Calculated properties

Compound, Space group, Theory, Result
La3PdCu3, Imm2, r2SCAN, mean atoms-in-molecules (AIM) basin volume for La 25.5 Å^3; mean atoms-in-molecules (AIM) basin volume for Pd 23.9 Å^3; mean atoms-in-molecules (AIM) basin volume for Cu 22.0 Å^3
Sc8MgC5, C2/m, r2SCAN, mean atoms-in-molecules (AIM) basin volume for Sc 12.0 Å^3; mean atoms-in-molecules (AIM) basin volume for Mg 42.5 Å^3; mean atoms-in-molecules (AIM) basin volume for C 19.4 Å^3
CoRhIO₆, P3̄1c, r2SCAN, mean atoms-in-molecules (AIM) basin volume for Co 9.4 Å^3; mean atoms-in-molecules (AIM) basin volume for Rh 11.5 Å^3; mean atoms-in-molecules (AIM) basin volume for I 9.1 Å^3; mean atoms-in-molecules (AIM) basin volume for O 11.5 Å^3
Cu6AgAu5, Cmmm, r2SCAN, mean atoms-in-molecules (AIM) basin volume for Cu 11.2 Å^3; mean atoms-in-molecules (AIM) basin volume for Ag 15.6 Å^3; mean atoms-in-molecules (AIM) basin volume for Au 18.3 Å^3